Calculations on β-Ga2O3 (C2/m) with r²SCAN+rVV10 with independent particles and HSE06's gap, where absorption reaches 1 per μm (remark: by direct transitions alone, 0.10 eV above the indirect gap) yield a photon energy at which absorption reaches 1 per μm of 4.34 eV.

Calculations on Ca2ZnN2 (I4/mmm, tetragonal) with r²SCAN with independent particles and HSE06's gap, where absorption reaches 1 per μm (remark: by direct transitions alone, 0.96 eV above the indirect gap) yield a photon energy at which absorption reaches 1 per μm of 2.61 eV.

With r²SCAN+rVV10 with independent particles and HSE06's gap, where absorption reaches 1 per μm, we obtain for LiCuO2 (P21/c, monoclinic) (gap: HSE06, wavelength: 589, thickness: 500) (remark: by direct transitions alone, 0.14 eV above the indirect gap) a photon energy at which absorption reaches 1 per μm of 2.53 eV.